Simulation summary

crystal & symmetry & theory & ρ [g cm⁻³] & signed distance to the hull of all other phases (positive above) [meV atom⁻¹] & cohesive energy per atom [eV atom⁻¹] & Fermi-level density of states [per eV per atom] \\
\hline
monoclinic GeLaP$_{2}$ & P2$_{1}$/m, No. 11 & r2SCAN+rVV10 & 5.06 & 142 & 4.67 & 0.35 \\